Within PET-MAD-S 1.6+D3(BJ) (machine-learned potential), AlN ((0001)-plane biaxial strain: +2%, cell clamped out of plane) is found to have an energy relative to the unstrained cell of 12.40 meV/atom and a mean in-plane stress, positive in tension of 9.215 GPa.
CaCd2P2 (P-3m1) (-1.2% biaxial strain in the (0001) plane) was studied in PBEsol, where its energy relative to the unstrained cell equals 3.262 meV/atom and its mean in-plane stress, positive in tension equals -1.864 GPa.
Within SevenNet-l3i5+D3(BJ) (machine-learned potential), berndtite (SnS2) (No. 164) ((0001)-plane biaxial strain: +2%, cell clamped out of plane) is found to have an energy relative to the unstrained cell of 8.346 meV/atom and a mean in-plane stress, positive in tension of 2.788 GPa.
Within PBEsol, rhombohedral BeZnSeTe (No. 160) ((0001)-plane biaxial strain: -3%, cell clamped out of plane) is found to have an energy relative to the unstrained cell of 21.98 meV/atom and a mean in-plane stress, positive in tension of -5.262 GPa.
KZnSb (P-6m2) (+1.5% biaxial strain in the (0001) plane) was studied in PBEsol, where its energy relative to the unstrained cell equals 4.598 meV/atom and its mean in-plane stress, positive in tension equals 1.609 GPa.
tetragonal CsBr2F (No. 123) (+1% (001) biaxial strain) was studied in PBEsol, where its energy relative to the unstrained cell equals 0.544 meV/atom and its mean in-plane stress, positive in tension equals 0.293 GPa.
rock-salt CaS (+0.8% (111) biaxial strain) was studied in LDA, where its energy relative to the unstrained cell equals 1.077 meV/atom and its mean in-plane stress, positive in tension equals 0.974 GPa.
B2 CoAl (No. 221) (under uniaxial strain of +1.5% in the [110] direction) was studied in SevenNet-l3i5 (machine-learned potential), where its energy relative to the unstrained cell equals 1.900 meV/atom and its uniaxial stress, positive in tension equals 3.488 GPa.
cubic NaPF6 (No. 225) ((001)-plane biaxial strain: +4.5%, cell clamped out of plane) was studied in vdW-DF-C09, where its energy relative to the unstrained cell equals 14.06 meV/atom and its mean in-plane stress, positive in tension equals 2.962 GPa.
fcc Li (+2.4% (110) biaxial strain) was studied in PBEsol (remark: doubtful), where its energy relative to the unstrained cell equals 1.271 meV/atom.
Within SevenNet-0 (machine-learned potential), L12 TiPd3 (under uniaxial strain of -1.6% in the [001] direction) is found to have an energy relative to the unstrained cell of 1.195 meV/atom and a uniaxial stress, positive in tension of -1.552 GPa.
Ti2AlC MAX phase (No. 194) (+3% (0001) biaxial strain) was studied in CHGNet 0.3.0 (machine-learned potential), where its energy relative to the unstrained cell equals 13.69 meV/atom and its mean in-plane stress, positive in tension equals 5.051 GPa.
tetragonal ordered Ga0.5Al0.5N (No. 123) (+1.2% (001) biaxial strain) was studied in PBE+D3, where its energy relative to the unstrained cell equals 3.128 meV/atom and its mean in-plane stress, positive in tension equals 4.555 GPa.
perovskite KTaO3 (+0.75% (001) biaxial strain) was studied in rev-vdW-DF2, where its energy relative to the unstrained cell equals 2.258 meV/atom and its mean in-plane stress, positive in tension equals 3.532 GPa.
tetragonal B2NP (No. 122) (+1.5% (110) biaxial strain) was studied in GFN1-xTB (tight binding), where its energy relative to the unstrained cell equals 7.052 meV/atom and its mean in-plane stress, positive in tension equals 8.462 GPa.
Within PBEsol, LiF (+0.5% (111) biaxial strain) is found to have an energy relative to the unstrained cell of -0.012 meV/atom and a mean in-plane stress, positive in tension of 0.862 GPa.
antifluorite Li2S (Fm-3m) (-3% uniaxial strain along [111], other dimensions held) was studied in PET-OMAD-S (machine-learned potential), where its energy relative to the unstrained cell equals 3.699 meV/atom and its uniaxial stress, positive in tension equals -2.746 GPa.
rhombohedral ordered ZnS0.5Te0.5 (No. 160) (+2.25% (0001) biaxial strain) was studied in PBE+D3(BJ), where its energy relative to the unstrained cell equals 7.642 meV/atom and its mean in-plane stress, positive in tension equals 2.455 GPa.
Within PET-OMat-S (machine-learned potential), tetragonal ordered CdS0.5Te0.5 (No. 115) ((001)-plane biaxial strain: +1.5%, cell clamped out of plane) is found to have an energy relative to the unstrained cell of 3.878 meV/atom and a mean in-plane stress, positive in tension of 1.287 GPa.
rock-salt BaSe (No. 225) (under uniaxial strain of -1.5% in the [110] direction) was studied in PET-MAD-S 1.6 (machine-learned potential), where its energy relative to the unstrained cell equals 1.349 meV/atom and its uniaxial stress, positive in tension equals -0.801 GPa.
Within PBE, AlSb (uniaxially strained by +3% along [001], zero transverse strain) is found to have an energy relative to the unstrained cell of 6.479 meV/atom and a uniaxial stress, positive in tension of 2.248 GPa.
GaAs (under uniaxial strain of +1.2% in the [110] direction) was studied in bond-order (force field), where its energy relative to the unstrained cell equals 1.087 meV/atom and its uniaxial stress, positive in tension equals 1.279 GPa.
tetragonal AlBN2 (No. 115) (+1.5% (001) biaxial strain) was studied in LDA, where its energy relative to the unstrained cell equals 5.612 meV/atom and its mean in-plane stress, positive in tension equals 7.404 GPa.
Within GFN1-xTB (tight binding), Ge3Si (P3m1) (-1.5% biaxial strain in the (0001) plane) is found to have an energy relative to the unstrained cell of 5.398 meV/atom and a mean in-plane stress, positive in tension of -2.489 GPa.